At the DFT-r2SCAN level, the (100) surface of Fe3Ir (Pmmn) (4.0 Å film) (remark: doubtful) shows a surface formation energy of 2.10 J m⁻².